Task: estimate the HISS result for an N dangling bond (backed by two Si and one Ga) near the interface of Si3N4 on the polar faces of GaN (1.1 Å into the amorphous Si3N4 from interface 1, the Ga face, (0001), of GaN against Si3N4, total charge 0, reaction: N• + H2 → N-H + H) (remark: one path at one site in one model; the released atom ends up bonded, not free; an end point may not be fully relaxed; not checked against measurements).
Answer: energy of the initial state with respect to the neutral dangling bond plus free H2 1.84 eV and reaction energy for infinitely separated reactants and products 0.20 eV

Q: What does r²SCAN give for the (30-31)[1-210] symmetric tilt grain boundary in AlB2-type TiB2 (remark: not checked against measurements)?
A: The work of separation, W_sep is 5.79 J/m².

Q: What does ωB97M-V//ωB97X-D3(BJ) give for the gas-phase protolysis Al(CH3CH(CH3)O)(CH3)2 + N2H4 → Al(NH2NH)(CH3)2 + CH3CH(CH3)OH?
A: The enthalpy of reaction at 298 K is 44.6 kJ/mol, the ΔG_rxn (100 °C, 1 bar) is 45.3 kJ/mol, the ΔG_rxn (200 °C, 1 bar) is 44.2 kJ/mol, the ΔG_rxn (300 °C, 1 bar) is 42.8 kJ/mol and the ΔG_rxn (400 °C, 1 bar) is 41.0 kJ/mol.

Q: What does GGA-PBEsol give for randomly placed Mo atoms on Si sites in Mo5Si3 (I4/mcm) (6.2 per 100 lattice sites, or 17% of the Si sites)?
A: The density is 8.68 g/cc and the ΔV/V0 vs. the defect-free crystal with equal site count (uncertainty ≥ 0.5 percentage points) is 2.1 %.

Q: What does PBE0-D3(BJ)//ωB97X-D3(BJ) give for the gas-phase dissociative electron attachment e⁻ + WO(OMe)2 → W(OMe)2⁻ + O (remark: not checked against measurements)?
A: The thermochemical threshold Eth(0 K) is 7.26 eV.

Task: estimate the binary-encounter-Bethe (BEB) theory on Hartree-Fock orbitals with an ωB97M-V threshold result for gaseous SnMe(OH) (name: hydroxo(methyl)tin) (remark: not checked against measurements).
Answer: Maxwellian electron-impact ionization rate coefficient at Te = 2 eV 4.7e-16 m³/s, Maxwellian electron-impact ionization rate coefficient at Te = 3 eV 2.9e-15 m³/s, Maxwellian electron-impact ionization rate coefficient at Te = 5 eV 1.6e-14 m³/s and Maxwellian electron-impact ionization rate coefficient at Te = 10 eV 7e-14 m³/s

Q: What does r²SCAN give for a Ga atom (bonded to 4 O; 3.45 Å from the defect) at an O vacancy holding one H (charge -1; as H on metal; the missing O was bonded to 2 In and 1 Ga; nearest metals Ga at 1.5 Å, In at 1.7 Å, In at 2.3 Å, Ga at 3.8 Å and In at 3.9 Å) in amorphous In-Ga-Zn oxide (In:Ga:Zn = 2:1:1) (remark: not checked against measurements; a learned potential made the glass; metals trap two of the electrons, and in HSE06 such forms are almost never as stable as charge +1; without the cell's charged background, about 0.2 eV higher per unit of positive charge; with the core hole its sign may differ)?
A: The ΔEB(Ga 1s, initial state) with respect to the pristine-film Ga average is 0.11 eV and the Ga 1s binding energy shift without final-state effects, relative to the same atom in the absence of the defect is -0.02 eV.

Task: estimate the PBEsol at r²SCAN's lattice result for C on O's site in monoclinic HfO2 (P21/c) (charge +3, at a 3-fold site of O, C1 symmetry, local vibrational mode: the highest of 2) (remark: its lab check passed, but had no case like this).
Answer: harmonic frequency 1026 cm-1

Task: estimate the r²SCAN+rVV10 + transition-state theory with a kT/h prefactor result for an O vacancy near the interface of amorphous HfO2 on amorphous InGaZn4O7 (0.2 Å into the amorphous HfO2 from interface 1, total charge 0, reaction: the O vacancy + H2 → 2 H on its cations) (remark: one path at one site in one model; more than one step, with one saddle converged; not checked against measurements).
Answer: log10 of the ZPE-corrected forward rate constant in s⁻¹ at 125 °C 7.9, log10 of the ZPE-corrected forward rate constant in s⁻¹ at 400 °C 10.2, log10 kr (s⁻¹, ZPE-corrected, T = 125 °C) -11.7 and log10 kr (s⁻¹, ZPE-corrected, T = 400 °C) -1.4

Q: What does r²SCAN+rVV10 give for wurtzite GaN alloyed with Zn and Ge at 8.33% and 8.33% of the cation sites, respectively (zero pressure, one Ga40Zn4Ge4N48 SQS)?
A: The mean Born effective charge of N, ⊥ c is -2.63 e and the average cc component of the Born effective charge tensor of N is -2.76 e.

Task: estimate the a mean-field microkinetic model on rev-vdW-DF2 (worse than guessing on published processes) result for thermal ALD of CoAl on Al/Co-terminated CoAl(110) from Co(Me-amd)2, then Al(N(CH3)2)3, then H2 (doses: 10 Pa for 2 s then 100 Pa for 10 s then 100 Pa for 10 s, with 5 s purges, Me-amd: N,N'-dimethylacetamidinate) (remark: this model missed its lab check; the model has no sink for the precursor's carbon, so any that stays limits growth; self-limited growth, with solid AlN favoured).
Answer: net GPC (Al, 200 °C) 0.18 atoms/nm², net GPC (Co, 200 °C) 0.18 atoms/nm², net GPC (Al, 300 °C) 4.5 atoms/nm² and net GPC (Co, 300 °C) 4.5 atoms/nm²

Task: estimate the rev-vdW-DF2 result for the reaction SiH* → H* + Si* on Si-terminated HfSi(210) (axes b < c < a) (remark: this method missed its lab check).
Answer: barrier height from the adsorbed reactant to the transition state 0.29 eV

Task: estimate the r²SCAN result for the C11b MoSi2(110) homojunction with an interfacial oxygen coverage of 2.8 atoms/nm² (sequence from the lowest layer up, close-packed atomic rows parallel to each other) (remark: this method missed its lab check; an idealized interface).
Answer: work of separation for the easiest cleavage plane 2.78 J/m²

Q: What does r²SCAN give for the Σ3 (55-1)//(117) asymmetric [1-10] tilt grain boundary in cubic diamond C (remark: not checked against measurements; the boundary was relaxed in a higher electronic state)?
A: The GBE (grain boundary energy) is 3.036 J/m² and the V_exc/A is 0.21 Å.

Q: What does r²SCAN-D4/SMD//B3LYP-D4 with no outer waters give for the formation of singlet trigonal bipyramidal [SnCl3(OH)(H2O)] from singlet octahedral [SnCl3(OH)(H2O)2] in aqueous solution (balancing H2O in the liquid state) (remark: not checked against measurements)?
A: The standard Gibbs energy change at 25 °C is 22.4 kJ/mol.

Q: What does r²SCAN+rVV10 on rescaled r²SCAN geometries give for the bound O–vacancy pair, with the vacancy on the N site, in trigonal Ta2N (tantalum nitride) (P-31m) (the lowest of the inequivalent N sites, O next to 6 Ta, including the vacancy's formation, O taken from H2O with release of H2, removed N referred to the pure element) (remark: not checked against measurements)?
A: The solution energy without ZPE correction is 2.20 eV and the dissolution energy with r2SCAN zero-point correction is 1.97 eV.

Q: What does optB88-vdW//r²SCAN+rVV10 give for the reaction HfCl4 → HfCl3* + Cl* at a full inhibitor layer of butanethiol (bound by BuSH → C4H9S* + ½ H2; 6.1 per nm²), less one molecule per cell, on clean Co(0001) (supercell area of 1.47 nm²) (remark: not checked against measurements)?
A: The energy of the adsorbed products relative to the separated reactants is -0.29 eV.

Task: estimate the RPBE//rev-vdW-DF2 result for the (10-10) surface of hexagonal NbSi2 (niobium silicide) (P6422) (outer planes as cut: Si/Si2/Nb/Si2 at depths of 0.0/0.7/1.3/2.0 Å) (remark: not checked against measurements).
Answer: work function 4.6 eV
When NbSi2 (P6222) is measured, the work function is 4.19 eV (298 K).

Q: What does harmonic transition-state theory on RPBE//rev-vdW-DF2 give for the bond scission of adsorbed SiHF3 that gives SiHF2* and F* on molybdenum (111) (remark: it probably has a faster way to split; the saddle is mainly another motion than the bond's breaking)?
A: The log10 of the reverse reaction rate per site in s⁻¹ at unit coverages and 300 °C is -3.4 and the log10 of the reactive sticking probability at 300 °C is -6.9.

Q: What does RPBE give for the fcc Ir(111) / 7 atomic planes of Ta-terminated WC-type TaN(0001) / fcc Ir(111) junction (listed from the bottom up, matched at 16:13:16 surface cells, strained by up to 1.8%, each crystal's close-packed rows turned from the last one's by 14° then 14°, the two leads twinned) (remark: the same calculation in r2SCAN missed its lab check; an idealized interface)?
A: The thermodynamic work of adhesion, upper iridium on TaN is 5.21 J/m².

Task: estimate the RPBE result for Cl substituting for Al at the Σ9 (221)[1-10] symmetric tilt grain boundary in CsCl-type RuAl (one segregated atom for every 0.80 nm² of boundary) (remark: not checked against measurements).
Answer: energy change on moving the solute from a substitutional site in bulk RuAl to the most stable segregation site -1.09 eV

Q: What does DD-r²SCAN give for a Li interstitial defect neighboring an O interstitial defect (Li(i)–O(i)) in Si (charge-state-specific ground-state geometry)?
A: The relaxation volume of the defect with charge +1, electron chemical potential at the VBM is 17.5 Å3, the relaxation volume of the defect with charge +1, electron chemical potential at the CBM is 14.8 Å3, the dE_f/dε_∥ ((001) biaxial strain, tension positive, charge state +1, EF = E_VBM) is -137 meV/%, the rate of change of the formation energy with uniaxial-stress tensile strain along [110], q = +1, Fermi energy at the valence band edge, lowest value over orientations is -117 meV/% and the max ∂E_form/∂ε for [110] uniaxial stress, tension positive, maximum taken over orientations, charge state q = +1, εF = VBM is -12 meV/%.

Task: estimate the GGA-PBEsol result for rutile TiO2 with 2 Sn for Ti in 8 formula units (one quasi-random cell, stress-free, space group P1, the ideal rutile cell's axes a ≤ b) (remark: not checked against measurements; functionals disagree on how polar it is; undoped rutile TiO2 comes out much too soft; includes local shifts around the defects).
Answer: mean Ti polar displacement ⟨ua⟩ 0.010 Å, average b-axis polar displacement of titanium atoms 0.067 Å and c component of the average Ti polar displacement 0.010 Å

Q: What does transition-state theory on optB88-vdW//r²SCAN+rVV10 (no better than guessing on published processes) give for the initial uptake of methoxo(methyl)bis(methylcyclopentadienyl)hafnium after the inhibitor butanethiol (100 Pa; a layer with a one-molecule gap in each cell wherever it stays) on bare Cu(111) versus amorphous SiO2 with 4.1 OH per nm² (precursor at 10 Pa) (remark: r2SCAN+rVV10 missed its lab check on sticking probabilities; first steps on ideal surfaces, not a film's selectivity; one patch of a glass that a learned potential made; the reference surface relaxed to a lower form; the slab has a lower form; this approach missed its lab check on selectivity; uptake on Cu(111) is rough)?
A: The log10 of the uptake rate ratio of Cu(111) to SiO2 at 150 °C is -30.2.

Q: What does r²SCAN on r²SCAN+rVV10 geometries give for a Hf atom (bonded to 4 F, and to 2 Cu of the surface) of intact adsorbed HfF4 on clean Cu(111) (adsorption density 1.14 nm⁻²)?
A: The ground-state Bader charge of Hf is 2.58 e, the final-state partial charge on Hf from Bader analysis, including the charge of the core hole is 2.45 e and the change in adsorbate Bader electron population from the ground state to the core-hole state (overestimates electron transfer) is 0.90.

Q: What does ωB97M-V/SMD//B3LYP-D4 with no outer waters give for aqueous [ZnCl3(H2O)]⁻ (tetrahedral, singlet)?
A: The IAO partial charge of Zn is 1.43 e, the average IAO charge per Cl ligand is -0.83 e, the OH2 ligand group charge from intrinsic atomic orbital analysis is 0.06 e and the most positive H atomic charge (IAO) is 0.435 e.

Q: What does r²SCAN with HSE06 band edges give for interstitial C in zinc-blende GaP (F-43m) (with the pure elements as reservoirs) (remark: a lower state may be missing; not checked against measurements)?
A: The ΔHf (EF = E_VBM + Eg/2) is 4.72 eV and the stable charge state q at midgap EF is 0.00 e.

Q: What does B3LYP-D4/C-PCM give for the second transition state in the aqueous oxidation of the Ge-H bond of Ge(SiH3)2F-H (a cluster model of SiGe) by peracetic acid (3 further explicit waters, etchant at 1 mol/L, multistep oxidation; at this point: Ge-O forms, H-O forms, Ge-H breaks and O-O breaks)?
A: The r(Ge–H_leaving) is 1.633 Å, the magnitude of the unstable-mode frequency is 774 cm-1, the bond-forming Ge–O distance is 3.007 Å and the entering group–reaction centre–leaving group angle is 6 deg.

Q: What does r²SCAN+rVV10 give for Sb_ad on free-standing ML h-BN (remark: such values missed their lab check)?
A: The transition level ε(1+/0) measured from the VBM is 0.12 eV, the vacuum-aligned ε(+1/0) is -5.92 eV, the transition level ε(0/1-) measured from the VBM is 4.19 eV and the vacuum-aligned ε(0/-1) is -1.85 eV.

Task: estimate the r²SCAN+rVV10 result for Si0.5Ge0.5(100)-(2×1), with one Cl on each dimer atom, after adsorbing 6.5 O per nm² (1.23 nm² cell) (remark: a rebuilt layer, which a real surface needn't reach; from a provisional projection; one random arrangement of the alloy).
Answer: mean ICOHP per O-Si bond, added O with 2 Si neighbors -8.56 eV and mean ICOBI per O–Si bond, added O with 2 Si neighbours 0.75

Task: estimate the harmonic transition-state theory on optB88-vdW//rev-vdW-DF2 result for CHCHCHCHC(C)O* + O* → CCHCHCHC(C)O* + OH* on Ir(211) (remark: the same calculation in rev-vdW-DF2 missed its lab check on barriers; a much lower path may exist).
Answer: common logarithm of the rate constant of the forward reaction in s⁻¹ per site, at 200 °C and unit coverages -6.8, common logarithm of the rate constant of the forward reaction in s⁻¹ per site, at 300 °C and unit coverages -3.4, common logarithm of the rate constant of the forward reaction in s⁻¹ per site, at 400 °C and unit coverages -1.0 and log10 of the reverse reaction rate per site in s⁻¹ at unit coverages and 300 °C -1.7

Task: estimate the transition-state theory on HSE06-D3(BJ)//r²SCAN+rVV10 result for the reaction Mo(CO)6 → Mo(CO)5* + CO at a full inhibitor layer of trimethoxy(phenyl)silane (bound by SiPh(OMe)3 + H* → SiC8H11O2* + CH4O; 2.1 per nm²) on amorphous SiO2 with 4.1 OH/nm² (10 Pa gas pressure, 1.45 nm² cell) (remark: not checked against measurements; from a constrained structure, not a true saddle; one patch of a glass that a learned potential made; the slab has a lower form; with estimated vibrations).
Answer: base-10 logarithm of the unimolecular rate constant from the adsorbed state in s⁻¹ at 250 °C -7.8